With LAK on r2SCAN geometries, we obtain for a Zn atom (bonded to 5 O; to 4 O without the defect; 2.64 Å from the defect) at interstitial H (charge -1; as a hydroxyl; nearest metals Zn at 2.2 Å, Zn at 2.4 Å, Zn at 2.5 Å, Zn at 2.5 Å and Zn at 2.6 Å) in amorphous In-Zn oxide (In:Zn = 1:3) (remark: such values missed their lab check; a learned potential made the glass; it may ionize in a larger cell; metals trap two of the electrons, and in HSE06 such forms are almost never as stable as charge +1) a ⁶⁷Zn NMR quadrupolar coupling parameter C_Q of -24.7 MHz. Calculations on a Zn atom (bonded to 4 O; 2.74 Å from the defect) at an O vacancy holding one H (charge +1; as H on metal; the missing O was bonded to 4 Zn; nearest metals Zn at 1.8 Å, Zn at 1.9 Å, Zn at 2.6 Å, Zn at 2.7 Å and Zn at 3.1 Å) in a-GaZnO (Ga:Zn = 1:5) with r²SCAN (remark: such values missed their lab check; a learned potential made the glass; the sign means little, as η is near 1) yield a ⁶⁷Zn NMR quadrupolar coupling parameter C_Q of -24.9 MHz and a η$_Q$ of 0.99. Calculations on a Zn atom (bonded to 4 O; 2.70 Å from the defect) at interstitial H (charge +1; as a hydroxyl; nearest metals In at 2.7 Å, Zn at 2.7 Å, In at 2.8 Å, In at 2.9 Å and In at 3.2 Å) in a-InZnO (In:Zn = 5:1) with LAK on r2SCAN geometries (remark: such values missed their lab check; a learned potential made the glass; includes a lasting rearrangement of the glass) yield a ⁶⁷Zn NMR quadrupolar coupling parameter C_Q of 38.5 MHz. Calculations on a Zn atom (bonded to 3 O; to 4 O without the defect; 1.71 Å from the defect) at an O vacancy (charge 0; the missing O was bonded to 2 In and 2 Zn; nearest metals Zn at 1.7 Å, In at 2.1 Å, In at 2.1 Å, Zn at 2.7 Å and Zn at 3.3 Å) in amorphous In-Zn oxide (In:Zn = 1:2) with r²SCAN (remark: such values missed their lab check; a learned potential made the glass; it may ionize in a larger cell) yield a ⁶⁷Zn NMR quadrupolar coupling parameter C_Q of 20.0 MHz and a η$_Q$ of 0.80. Calculations on a Zn atom (bonded to 5 O; to 4 O without the defect; 3.19 Å from the defect) at an O vacancy with one H 2.5 Å away (charge -1; as H on metal; the missing O was bonded to 3 In and 1 Ga; the metals nearest to the vacant site are Ga at 1.6 Å, In at 2.1 Å, In at 2.2 Å, In at 2.4 Å and In at 3.6 Å) in amorphous In-Ga-Zn-O (In:Ga:Zn = 10:1:1) with HSE06 on r2SCAN geometries (remark: such values missed their lab check; a learned potential made the glass; the structure isn't a minimum in HSE06; metals trap two of the electrons, and in HSE06 such forms are almost never as stable as charge +1) yield a ⁶⁷Zn NMR quadrupolar coupling parameter C_Q of 25.0 MHz. Calculations on a Zn atom (bonded to 4 O; 3.61 Å from the defect) at an O vacancy (charge +2; the missing O was bonded to 1 Ga and 3 Zn; nearest metals Zn at 2.3 Å, Zn at 2.4 Å, Zn at 2.7 Å, Ga at 3.0 Å and Ga at 3.5 Å) in a-GaZnO (Ga:Zn = 1:2) with HSE06 on r2SCAN geometries (remark: such values missed their lab check; a learned potential made the glass) yield a ⁶⁷Zn NMR quadrupolar coupling parameter C_Q of 3.3 MHz. Calculations on a Zn atom (bonded to 4 O; to 5 O without the defect; 2.35 Å from the defect) at interstitial H (charge +1; as a hydroxyl; nearest metals Zn at 2.3 Å, Zn at 2.4 Å, Zn at 2.4 Å, Zn at 2.6 Å and Ga at 3.6 Å) in amorphous Ga-Zn oxide (Ga:Zn = 1:1) with HSE06 on r2SCAN geometries (remark: such values missed their lab check; a learned potential made the glass) yield a ⁶⁷Zn NMR quadrupolar coupling parameter C_Q of -10.5 MHz. With HSE06 on r2SCAN geometries, we obtain for a Zn atom (bonded to 4 O; 2.25 Å from the defect) at interstitial H (charge +1; as a hydroxyl; nearest metals Zn at 2.2 Å, Zn at 2.3 Å, Zn at 2.4 Å, Zn at 2.5 Å and Zn at 2.6 Å) in a-InZnO (In:Zn = 1:5) (remark: such values missed their lab check; a learned potential made the glass) a ⁶⁷Zn NMR quadrupolar coupling parameter C_Q of 16.2 MHz. Calculations on a Zn atom (bonded to 4 O; 2.50 Å from the defect) at interstitial H (charge +1; as a hydroxyl; nearest metals Zn at 2.2 Å, In at 2.5 Å, Zn at 2.5 Å, In at 2.5 Å and In at 2.6 Å) in amorphous In-Ga-Zn-O (In:Ga:Zn = 5:1:6) with r²SCAN (remark: such values missed their lab check; a learned potential made the glass) yield a ⁶⁷Zn NMR quadrupolar coupling parameter C_Q of 18.1 MHz and a η$_Q$ of 0.64. Calculations on a Zn atom (bonded to 4 O; 2.70 Å from the defect) at an O vacancy with one H 3.6 Å away (charge -1; as H on metal; the missing O was bonded to 1 In, 2 Ga and 1 Zn; the metals nearest to the vacant site are Ga at 1.3 Å, In at 1.7 Å, Zn at 2.7 Å, Ga at 3.1 Å and Zn at 3.3 Å) in amorphous In-Ga-Zn-O (In:Ga:Zn = 2:1:3) with r²SCAN (remark: such values missed their lab check; a learned potential made the glass; metals trap two of the electrons, and in HSE06 such forms are almost never as stable as charge +1) yield a ⁶⁷Zn NMR quadrupolar coupling parameter C_Q of 29.5 MHz and a η$_Q$ of 0.63. Calculations on a Zn atom (bonded to 4 O; 2.85 Å from the defect) at an O vacancy with one H 2.2 Å away (charge -1; as H on metal; the missing O was bonded to 2 Ga and 1 Zn; the metals nearest to the vacant site are Ga at 1.6 Å, Zn at 1.7 Å, Ga at 2.7 Å, Zn at 3.1 Å and Zn at 3.2 Å) in amorphous In-Ga-Zn-O (In:Ga:Zn = 1:1:2) with HSE06 on r2SCAN geometries (remark: such values missed their lab check; a learned potential made the glass; metals trap two of the electrons, and in HSE06 such forms are almost never as stable as charge +1; includes a lasting rearrangement of the glass) yield a ⁶⁷Zn NMR quadrupolar coupling parameter C_Q of -26.1 MHz. Calculations on a Zn atom (with a share of the trapped electrons; neighbours O at 1.98 and 2.19 Å; H at 1.70 Å; nearest metal Ga at 2.51 Å; 1.42 Å from the defect) at an O vacancy with one H 2.1 Å away (charge -1; as H on metal; the missing O was bonded to 1 Ga and 2 Zn; the metals nearest to the vacant site are Zn at 1.4 Å, Ga at 1.6 Å, Zn at 2.8 Å, Zn at 3.4 Å and Zn at 3.6 Å) in amorphous InGaZnO4 with HSE06 on r2SCAN geometries (remark: such values missed their lab check; a learned potential made the glass; metals trap two of the electrons, and in HSE06 such forms are almost never as stable as charge +1; the sign means little, as η is near 1) yield a ⁶⁷Zn NMR quadrupolar coupling parameter C_Q of -22.5 MHz and a η$_Q$ of 1. Calculations on a Zn atom (bonded to 4 O; 2.44 Å from the defect) at interstitial H (charge +1; as a hydroxyl; nearest metals Zn at 2.4 Å, Zn at 2.5 Å, Ga at 2.6 Å, Zn at 2.7 Å and Ga at 3.0 Å) in a-GaZnO (Ga:Zn = 2:1) with HSE06 on r2SCAN geometries (remark: such values missed their lab check; a learned potential made the glass; includes a lasting rearrangement of the glass) yield a ⁶⁷Zn NMR quadrupolar coupling parameter C_Q of 23.6 MHz. With HSE06 on r2SCAN geometries, we obtain for a Zn atom (bonded to 4 O; 3.75 Å from the defect) at interstitial H (charge -1; as H on metal; nearest metals In at 1.8 Å, In at 2.7 Å, Zn at 2.9 Å, In at 2.9 Å and Zn at 3.5 Å) in a-InZnO (In:Zn = 1:1) (remark: such values missed their lab check; a learned potential made the glass; the structure isn't a minimum in HSE06; usually not the lowest form at this charge) a ⁶⁷Zn NMR quadrupolar coupling parameter C_Q of 24.3 MHz. Calculations on a Zn atom (bonded to 4 O at 1.89 to 2.11 Å) in amorphous In-Ga-Zn-O (In:Ga:Zn = 2:1:2) (no defects, quench #5) with r²SCAN (remark: such values missed their lab check; a learned potential made the glass) yield a ⁶⁷Zn NMR quadrupolar coupling parameter C_Q of 24.8 MHz and a η$_Q$ of 0.80. Calculations on a Zn atom (bonded to 4 O at 1.95 to 2.07 Å) in amorphous In-Ga-Zn-O (In:Ga:Zn = 1:1:4) (no defects, quench #6) with HSE06 on r2SCAN geometries (remark: such values missed their lab check; a learned potential made the glass; the sign means little, as η is near 1) yield a ⁶⁷Zn NMR quadrupolar coupling parameter C_Q of 13.0 MHz. With HSE06 on r2SCAN geometries, we obtain for a Zn atom (bonded to 4 O at 1.98 to 2.01 Å) in amorphous In-Ga-Zn-O (In:Ga:Zn = 1:2:1) (no defects, quench #6) (remark: such values missed their lab check; a learned potential made the glass) a ⁶⁷Zn NMR quadrupolar coupling parameter C_Q of 26.2 MHz. With r²SCAN, we obtain for a Zn atom (bonded to 4 O at 1.91 to 2.50 Å) in amorphous In-Ga-Zn-O (In:Ga:Zn = 1:3:6) (no defects, quench #6) (remark: such values missed their lab check; a learned potential made the glass) a ⁶⁷Zn NMR quadrupolar coupling parameter C_Q of 36.2 MHz and a η$_Q$ of 0.24. With HSE06 on r2SCAN geometries, we obtain for a Zn atom (bonded to 4 O; 2.46 Å from the defect) at interstitial H (charge +1; as a hydroxyl; nearest metals Zn at 2.5 Å, Ga at 2.6 Å, In at 2.6 Å, In at 2.7 Å and In at 2.7 Å) in amorphous In-Ga-Zn oxide (In:Ga:Zn = 2:3:1) (remark: such values missed their lab check; a learned potential made the glass) a ⁶⁷Zn NMR quadrupolar coupling parameter C_Q of 24.8 MHz. With LAK on r2SCAN geometries, we obtain for a Zn atom (bonded to 3 O; to 4 O without the defect; 2.73 Å from the defect) at an O vacancy holding one H (charge +1; as H on metal; the missing O was bonded to 3 In and 1 Zn; nearest metals In at 2.3 Å, In at 2.4 Å, In at 2.4 Å, Zn at 2.7 Å and In at 2.9 Å) in amorphous In-Zn oxide (In:Zn = 2:1) (remark: such values missed their lab check; a learned potential made the glass; the structure isn't a minimum in HSE06; includes a lasting rearrangement of the glass) a ⁶⁷Zn NMR quadrupolar coupling parameter C_Q of 54.6 MHz. Calculations on a Zn atom (bonded to 4 O; 3.20 Å from the defect) at an O vacancy holding two H (charge 0; as two H on metals; the missing O was bonded to 3 Ga; nearest metals Ga at 2.1 Å, Ga at 2.3 Å, Ga at 2.9 Å, Zn at 3.0 Å and Ga at 3.2 Å) in amorphous In-Ga-Zn-O (In:Ga:Zn = 1:4:1) with LAK on r2SCAN geometries (remark: such values missed their lab check; a learned potential made the glass; includes a lasting rearrangement of the glass) yield a ⁶⁷Zn NMR quadrupolar coupling parameter C_Q of -19.4 MHz.